tetragonal Cu2LaSi2(100) surface (space group I4/mmm), film thickness 4.1 Å by rSCAN (remark: doubtful: it includes the strain energy of another functional's geometry) -> E_surf 1.5 J/m²
B11 CuTi(100) surface, film thickness 7.7 Å by PET-OMAD-S (machine-learned potential) -> E_surf 2.3 J/m²
trigonal NiTeSe(11-20) surface (space group P3m1), film thickness 7.4 Å by PBE (remark: doubtful: it includes the strain energy of another functional's geometry) -> E_surf 0.6 J/m²
cubic LaB6 (lanthanum hexaboride) (space group Pm-3m), (111) facet, film thickness 4.8 Å by PET-OMAD-S (machine-learned potential) -> E_surf 1.6 J/m²
SnO2 (space group P3221), (0001) surface, 8.3 Å film by PBE+D3 -> E_surf 0.8 J/m²
rhombohedral ordered In0.5Ga0.5Sb0.5As0.5(11-20) surface (space group R3m), film thickness 8.8 Å by PBE+D3(BJ) (remark: doubtful: it includes the strain energy of another functional's geometry) -> E_surf 0.5 J/m²
KBiS2 (space group R-3m), (10-10) surface, 7.2 Å film by PET-OMat-S (machine-learned potential) -> E_surf 0.4 J/m²
rhombohedral ordered Mg0.25Zn0.75S0.75Se0.25(11-20) surface (space group R3m), film thickness 7.9 Å by PBE -> E_surf 0.4 J/m²
K2S (space group Fm-3m), (111) surface, 17.0 Å film by LDA (remark: doubtful: it includes the strain energy of another functional's geometry) -> E_surf 0.3 J/m²
B1 scandium nitride(001) surface, film thickness 9.0 Å by LDA (remark: doubtful: it includes the strain energy of another functional's geometry) -> E_surf 1.5 J/m²
orthorhombic BAl2P2As(100) surface (space group Imm2), film thickness 3.7 Å by PBE (remark: doubtful: it includes the strain energy of another functional's geometry) -> E_surf 0.7 J/m²
Nb2SC MAX phase (space group P63/mmc), (11-20) surface, 6.5 Å film by PBEsol -> E_surf 2.2 J/m²
delafossite AgInO2 (space group R-3m), (10-10) surface, 3.9 Å film by PW91 (remark: doubtful: it includes the strain energy of another functional's geometry) -> E_surf 1.3 J/m²
monoclinic MoTiHf2C4(010) surface (space group C2/m), film thickness 4.7 Å by r2SCAN (remark: doubtful: it includes the strain energy of another functional's geometry) -> E_surf 3.5 J/m²
trigonal Li2RbH3(11-20) surface (space group P-3m1), film thickness 10.0 Å by PBE (remark: doubtful: the cells may differ in a second way, such as a distortion that only some of them made, so their differences needn't come from the stated change) -> E_surf -0.3 J/m²
tetrataenite (FeNi), (110) facet, film thickness 10.5 Å by r2SCAN (remark: doubtful: it includes the strain energy of another functional's geometry) -> E_surf 2.6 J/m²
orthorhombic ordered Ta0.5Nb0.5N(010) surface (space group Imm2), film thickness 7.2 Å by PBE -> E_surf 3.2 J/m²
hexagonal MgTe (magnesium telluride) (space group P6422), (10-10) facet, film thickness 10.3 Å by MS2 (remark: doubtful: it includes the strain energy of another functional's geometry) -> E_surf 0.4 J/m²
GaNbO4 (space group C2/m), (110) surface, 3.6 Å film by PBE (remark: doubtful: it includes the strain energy of another functional's geometry) -> E_surf 0.6 J/m²
monoclinic ordered RuGe0.5Si0.5(001) surface (space group P21), film thickness 14.5 Å by PBE -> E_surf 2.1 J/m²
orthorhombic Cu5Mg3(010) surface (space group Amm2), film thickness 12.0 Å by PBEsol -> E_surf 1.5 J/m²
monoclinic Co3PtPd2O6(100) surface (space group C2/m), film thickness 14.7 Å by r2SCAN (remark: doubtful: it includes the strain energy of another functional's geometry) -> E_surf 2.0 J/m²
orthorhombic PdPtSi2(100) surface (space group Pmn21), film thickness 5.3 Å by PBE (remark: doubtful: it includes the strain energy of another functional's geometry) -> E_surf 1.5 J/m²
InP (indium phosphide), (110) facet, film thickness 8.3 Å by PBEsol -> E_surf 0.7 J/m² [expt.: surface energy = 0.86 J/m² (single crystal, (110) face, indentation bend fracture)]